We ran PBE0-D3(BJ)/SMD//B3LYP-D4 on the aqueous cleavage of the Si-H bond of Si(SiH3)3-H (a cluster model of silicon) by two HF (1 M pre-complexed etchant, +3 explicit H2O, direct reaction, no adduct formed) (remark: this method missed its lab check; the change with temperature is unreliable) and found that its log10 of the Eyring rate per bond in s⁻¹ (80 °C, 1 mol/L of preassociated etchant) is -3.6. When the aqueous cleavage of the Al-N bond of [Al(OH)3-NH2]⁻ (a cluster model of AlN in an alkali) by water (+3 explicit H2O, pure H2O, hydrolysis) is calculated with PBE0-D3(BJ)/SMD//B3LYP-D4 (remark: this method missed its lab check; the change with temperature is unreliable; the metal has fewer neighbors than in many solids, so may react far more easily than its film; the metal may hold too few waters; ωB97M-V's barriers on metals are below measured ones), the log10 of the Eyring rate per bond in s⁻¹ (80 °C, in pure water) is 12.2 and the log10 of the Eyring rate per bond in s⁻¹ (160 °C, in pure water) is 12.6. When the aqueous-phase reaction of HF and CH3COOH with the silicon cluster model SiH2(SiH3)-SiH3 that breaks the Si–Si bond (3 additional explicit water molecules, 1 M preassociated etchant, associative pathway) is calculated with ωB97M-V/C-PCM//B3LYP-D4 (remark: this method missed its lab check; the change with temperature is unreliable), the log10 of the Eyring rate per bond in s⁻¹ (80 °C, 1 mol/L of preassociated etchant) is -5.2. We ran r2SCAN-D4/SMD//B3LYP-D4 on Ga–As oxidation by H2O2(aq) in GaAs modeled as the Ga(OH)2(H2O)-AsH2 cluster (2 extra explicit H2O, [etchant] = 1 M, multistep oxidation pathway) (remark: this method missed its lab check; the change with temperature is unreliable; B3LYP-D4 and ωB97M-V disagree, so the saddle may be misplaced; the metal has fewer neighbors than in many solids, so may react far more easily than its film; the metal may hold too few waters; ωB97M-V's barriers on metals are below measured ones) and found that its log10 of the Eyring rate per bond in s⁻¹ (80 °C, 1 mol/L of etchant) is 4.1. When HF2⁻-mediated Si–N bond breaking in the SiF3-N(SiH3)2 cluster model of silicon nitride in water (3 additional explicit H₂O, etchant at 1 mol L⁻¹, associative reaction path) is calculated with PBE0-D3(BJ)/SMD//B3LYP-D4 (remark: this method missed its lab check; the change with temperature is unreliable; ωB97M-V's Si-N barriers are far below those from measured etch rates), the log10 of the Eyring rate per bond in s⁻¹ (80 °C, 1 mol/L of etchant) is 6.2. When aqueous Si-N bond scission in Si(OH)3-N(SiH3)2 (a cluster representing silicon nitride) by H3PO4 in the presence of H3O⁺ (3 additional explicit water molecules, 1 M preassociated etchant, associative pathway) is calculated with LC-ωPBE-D3(BJ)/SMD//B3LYP-D4 (remark: this method missed its lab check; the change with temperature is unreliable; ωB97M-V's Si-N barriers are far below those from measured etch rates), the log10 of the Eyring rate per bond in s⁻¹ (80 °C, 1 mol/L of preassociated etchant) is 3.4 and the log10 of the Eyring rate per bond in s⁻¹ (160 °C, 1 mol/L of preassociated etchant) is 3.3. We ran LC-ωPBE-D3(BJ)/SMD//B3LYP-D4 on Ge–Cl bond cleavage in Ge(OH)3-Cl by OH⁻ in aqueous solution (3 additional explicit H₂O, etchant at 1 mol L⁻¹, associative reaction path) (remark: this method missed its lab check; the change with temperature is unreliable) and found that its log10 of the Eyring rate per bond in s⁻¹ (80 °C, 1 mol/L of etchant) is 7.1. When Si–Ge oxidation by H2O2(aq) in SiGe modeled as the SiH(GeH3)(SiH3)-GeH3 cluster (3 extra explicit H2O, [etchant] = 1 M, multistep oxidation pathway) is calculated with ωB97M-V/C-PCM//B3LYP-D4 (remark: this method missed its lab check; the change with temperature is unreliable; ωB97M-V's barriers for Ge and SiGe are far above those from measured etch rates), the log10 of the Eyring rate per bond in s⁻¹ (80 °C, 1 mol/L of etchant) is -10.8. We ran DLPNO-CCSD(T)/CBS//B3LYP-D4 plus ωB97M-V/SMD solvation on Si-H cleavage by OH⁻(aq) in Si(SiH3)3-H (cluster model for Si) (3 additional explicit H₂O, etchant at 1 mol L⁻¹, associative reaction path) (remark: this method missed its lab check; the change with temperature is unreliable) and found that its log10 of the Eyring rate per bond in s⁻¹ (80 °C, 1 mol/L of etchant) is -1.6. We ran PBE0-D3(BJ)/SMD//B3LYP-D4 on Si–O bond hydrolysis of the low-k SiCOH model cluster Si(CH3)3-OSiH3 in liquid water (neat H₂O, direct path not via an adduct, 3 added explicit H₂O) (remark: this method missed its lab check; the change with temperature is unreliable) and found that its log10 of the Eyring rate per bond in s⁻¹ (80 °C, in pure water) is -10.2 and its log10 of the Eyring rate per bond in s⁻¹ (160 °C, in pure water) is -7.5. When Cl⁻-induced Ge–O bond scission in the GeO2 model cluster Ge(OH)3-OGe(OH)3 in water (3 additional explicit H₂O, etchant at 1 mol L⁻¹, associative reaction path) is calculated with PBE0-D3(BJ)/SMD//B3LYP-D4 (remark: this method missed its lab check; the change with temperature is unreliable), the log10 of the Eyring rate per bond in s⁻¹ (80 °C, 1 mol/L of etchant) is 1.6. We ran LC-ωPBE-D3(BJ)/SMD//B3LYP-D4 on the aqueous oxidation of the Si-C bond of Si(OSiH3)3-CH3 (a cluster model of a low-k organosilicate) by peracetic acid (3 extra explicit H2O, [etchant] = 1 M, multistep oxidation pathway) (remark: this method missed its lab check; the change with temperature is unreliable) and found that its log10 of the Eyring rate per bond in s⁻¹ (80 °C, 1 mol/L of etchant) is -17.4. When the aqueous cleavage of the Ge-H bond of GeH(GeH3)2-H (a cluster model of germanium) by HF2⁻ with NH4⁺ (1 M pre-complexed etchant, +3 explicit H2O, direct reaction, no adduct formed) is calculated with ωB97M-V/C-PCM//B3LYP-D4 (remark: this method missed its lab check; the change with temperature is unreliable; ωB97M-V's barriers for Ge and SiGe are far above those from measured etch rates), the log10 of the Eyring rate per bond in s⁻¹ (80 °C, 1 mol/L of preassociated etchant) is -10.1. We ran PBE0-D3(BJ)/SMD//B3LYP-D4 on F⁻-induced Ge–O bond scission in the GeO2 model cluster Ge(OH)3-OGeH3 in water (3 additional explicit H₂O, etchant at 1 mol L⁻¹, associative reaction path) (remark: this method missed its lab check; the change with temperature is unreliable) and found that its log10 of the Eyring rate per bond in s⁻¹ (80 °C, 1 mol/L of etchant) is 0.4. When the aqueous cleavage of the Si-N bond of SiF3-NHSi(OH)3 (a cluster model of silicon nitride) by HF2⁻ (3 further explicit waters, etchant at 1 mol/L, associative path) is calculated with ωB97M-V/C-PCM//B3LYP-D4 (remark: this method missed its lab check; the change with temperature is unreliable; ωB97M-V's Si-N barriers are far below those from measured etch rates), the log10 of the Eyring rate per bond in s⁻¹ (80 °C, 1 mol/L of etchant) is 8.3. When the aqueous cleavage of the Si-O bond of Si(NHSiH3)(OSiH3)(OH)-OSiH3 (a cluster model of silicon oxynitride) by HF with H3O⁺ (3 further explicit waters, etchant at 1 mol/L, its parts already together, associative path) is calculated with ωB97M-V/C-PCM//B3LYP-D4 (remark: this method missed its lab check; the change with temperature is unreliable), the log10 of the Eyring rate per bond in s⁻¹ (80 °C, 1 mol/L of preassociated etchant) is 7.1. When the aqueous oxidation of the Ge-Si bond of GeH(SiH3)F-SiH3 (a cluster model of SiGe) by H2O2 (3 further explicit waters, etchant at 1 mol/L, multistep oxidation) is calculated with ωB97M-V/C-PCM//B3LYP-D4 (remark: this method missed its lab check; the change with temperature is unreliable; ωB97M-V's barriers for Ge and SiGe are far above those from measured etch rates), the log10 of the Eyring rate per bond in s⁻¹ (80 °C, 1 mol/L of etchant) is -4.4. We ran r2SCAN-D4/SMD//B3LYP-D4 on the aqueous cleavage of the Si-O bond of SiF3-OSO2OH (a cluster model of SiO2 in sulfuric acid) by HF with H3O⁺ (3 additional explicit water molecules, 1 M preassociated etchant, associative pathway) (remark: this method missed its lab check; the change with temperature is unreliable) and found that its log10 of the Eyring rate per bond in s⁻¹ (80 °C, 1 mol/L of preassociated etchant) is 10.1. When the aqueous cleavage of the Si-O bond of Si(OH)-O at a corner of the cage Si4O6, whose other corners bear H (a cluster model of SiO2) by HF2⁻ (3 additional explicit H₂O, etchant at 1 mol L⁻¹, associative reaction path) is calculated with PBE0-D3(BJ)/SMD//B3LYP-D4 (remark: this method missed its lab check; the change with temperature is unreliable), the log10 of the Eyring rate per bond in s⁻¹ (80 °C, 1 mol/L of etchant) is 5.7. We ran ωB97M-V/C-PCM//B3LYP-D4 on the scission of the Si–Si bond in the Si native oxide model cluster SiH(OSiH3)(SiH3)-SiH3 by aqueous HF2⁻ (3 additional explicit H₂O, etchant at 1 mol L⁻¹, associative reaction path) (remark: this method missed its lab check; the change with temperature is unreliable; rough, as its top isn't a saddle) and found that its log10 of the Eyring rate per bond in s⁻¹ (80 °C, 1 mol/L of etchant) is -1.0. We ran LC-ωPBE-D3(BJ)/SMD//B3LYP-D4 on the aqueous cleavage of the Si-N bond of Si(NHSiH3)F2-NHSiH3 (a cluster model of silicon nitride) by H3PO4 (3 further explicit waters, etchant at 1 mol/L, associative path) (remark: this method missed its lab check; the change with temperature is unreliable; ωB97M-V's Si-N barriers are far below those from measured etch rates) and found that its log10 of the Eyring rate per bond in s⁻¹ (80 °C, 1 mol/L of etchant) is 5.9 and its log10 of the Eyring rate per bond in s⁻¹ (160 °C, 1 mol/L of etchant) is 5.3. We ran r2SCAN-D4/SMD//B3LYP-D4 on the aqueous cleavage of the B-O bond of B(OH)2-OSi(OH)3 (a cluster model of borosilicate glass) by HF2⁻ (3 further explicit waters, etchant at 1 mol/L, associative path) (remark: this method missed its lab check; the change with temperature is unreliable; a lower path may exist) and found that its log10 of the Eyring rate per bond in s⁻¹ (80 °C, 1 mol/L of etchant) is 7.4. We ran r2SCAN-D4/SMD//B3LYP-D4 on the aqueous cleavage of the Si-O bond of Si(OH)2F-OSiH3 (a cluster model of SiO2) by water (helped by acetic acid) (3 additional explicit H₂O, etchant at 1 mol L⁻¹, associative reaction path) (remark: this method missed its lab check; the change with temperature is unreliable) and found that its log10 of the Eyring rate per bond in s⁻¹ (80 °C, 1 mol/L of etchant) is 3.7. We ran LC-ωPBE-D3(BJ)/SMD//B3LYP-D4 on the aqueous cleavage of the Ga-N bond of [Ga(OH)3-NH2]⁻ (a cluster model of GaN in an alkali) by water (+3 explicit H2O, pure H2O, hydrolysis) (remark: this method missed its lab check; the change with temperature is unreliable; the metal has fewer neighbors than in many solids, so may react far more easily than its film; the metal may hold too few waters; ωB97M-V's barriers on metals are below measured ones) and found that its log10 of the Eyring rate per bond in s⁻¹ (80 °C, in pure water) is 12.3 and its log10 of the Eyring rate per bond in s⁻¹ (160 °C, in pure water) is 12.7. When the aqueous cleavage of the Si-O bond of Si(OH)3-OCH3 (a cluster model of deposited SiO2) by water (+3 explicit H2O, pure H2O, associative) is calculated with r2SCAN-D4/SMD//B3LYP-D4 (remark: this method missed its lab check; the change with temperature is unreliable), the log10 of the Eyring rate per bond in s⁻¹ (80 °C, in pure water) is 0.3 and the log10 of the Eyring rate per bond in s⁻¹ (160 °C, in pure water) is 0.9. When the aqueous cleavage of the Si-N bond of Si(NH2)(OH)2-N(SiH3)2 (a cluster model of silicon nitride) by acid hydrolysis with H3O⁺ (3 further explicit waters, etchant at 1 mol/L, associative path) is calculated with ωB97M-V/C-PCM//B3LYP-D4 (remark: this method missed its lab check; the change with temperature is unreliable; ωB97M-V's Si-N barriers are far below those from measured etch rates), the log10 of the Eyring rate per bond in s⁻¹ (80 °C, 1 mol/L of etchant) is 6.2 and the log10 of the Eyring rate per bond in s⁻¹ (160 °C, 1 mol/L of etchant) is 5.5. When HCl-mediated Si–O bond scission in the SiO2 model cluster Si(OH)3-OSiH3 in water (3 additional explicit water molecules, 1 M preassociated etchant, associative pathway) is calculated with r2SCAN-D4/SMD//B3LYP-D4 (remark: this method missed its lab check; the change with temperature is unreliable), the log10 of the Eyring rate per bond in s⁻¹ (80 °C, 1 mol/L of preassociated etchant) is -2.5. We ran ωB97M-V/C-PCM//B3LYP-D4 on Ge–Sn oxidation by H2O2(aq) in GeSn modeled as the GeF3-SnH3 cluster (3 extra explicit H2O, [etchant] = 1 M, multistep oxidation pathway) (remark: this method missed its lab check; the change with temperature is unreliable) and found that its log10 of the Eyring rate per bond in s⁻¹ (80 °C, 1 mol/L of etchant) is -2.0. We ran ωB97M-V/C-PCM//B3LYP-D4 on the aqueous Sc(OH)F(H2O)-OSc(OH)2(H2O) + HF2⁻ reaction (Sc–O cleavage, Sc2O3 cluster model) (3 added explicit waters, c(etchant) = 1 mol/L, via initial addition of the new group to the metal) (remark: this method missed its lab check; the change with temperature is unreliable; the metal has fewer neighbors than in many solids, so may react far more easily than its film; the metal may hold too few waters; ωB97M-V's barriers on metals are below measured ones; forms with a further bridge, which can be much lower, were left out) and found that its log10 of the Eyring rate per bond in s⁻¹ (80 °C, 1 mol/L of etchant) is 3.4. We ran PBE0-D3(BJ)/SMD//B3LYP-D4 on the aqueous MoO2(OH)-OMoO2OH + H2PO4⁻ reaction (Mo–O cleavage, MoO3 cluster model) (3 added explicit waters, c(etchant) = 1 mol/L, via initial addition of the new group to the metal) (remark: this method missed its lab check; the change with temperature is unreliable; the vibrations don't confirm a saddle; the metal has fewer neighbors than in many solids, so may react far more easily than its film; the metal may hold too few waters; ωB97M-V's barriers on metals are below measured ones; forms with a further bridge, which can be much lower, were left out) and found that its log10 of the Eyring rate per bond in s⁻¹ (80 °C, 1 mol/L of etchant) is 8.7 and its log10 of the Eyring rate per bond in s⁻¹ (160 °C, 1 mol/L of etchant) is 9.4. We ran PBE0-D3(BJ)/SMD//B3LYP-D4 on the aqueous cleavage of the Si-N bond of Si(OH)3-NHCH3 (a cluster model of SiCN) by HF (3 further explicit waters, etchant at 1 mol/L, associative path) (remark: this method missed its lab check; the change with temperature is unreliable; ωB97M-V's Si-N barriers are far below those from measured etch rates) and found that its log10 of the Eyring rate per bond in s⁻¹ (80 °C, 1 mol/L of etchant) is 9.7. We ran LC-ωPBE-D3(BJ)/SMD//B3LYP-D4 on H3PO4 attack on cyclic Si(OH)2O(SiH2O) (a molecular model of strained SiO2) in aqueous solution with cleavage of the Si–O bond at Si(OH)2-O (3 additional explicit H₂O, etchant at 1 mol L⁻¹, associative reaction path) (remark: this method missed its lab check; the change with temperature is unreliable) and found that its log10 of the Eyring rate per bond in s⁻¹ (80 °C, 1 mol/L of etchant) is 7.4 and its log10 of the Eyring rate per bond in s⁻¹ (160 °C, 1 mol/L of etchant) is 6.5.